Computed values

Compound  Space group  Case  Method  Result
Ca4Mg3H14  P-62m  (11-20) surface  r2SCAN  surface energy 0.70 J/m2
Y$_{2}$TeSe$_{2}$  Immm, orthorhombic  -  r2SCAN+rVV10  volume 31.6 Å³/atom
strontium calcium manganese oxide (SrCaMnO$_{4}$)  I4mm, tetragonal  -  r2SCAN  net magnetic moment 0.00 μB/atom
Ti-Tc-Al compound Ti$_{3}$Tc$_{2}$Al  P4/mmm, tetragonal  -  r2SCAN  formation energy -0.58 eV/atom